compound; space group; theory; specific heat cv at 298 K [J/(g K)]
calcium orthostannate; Imma, No. 74; r²SCAN; 0.528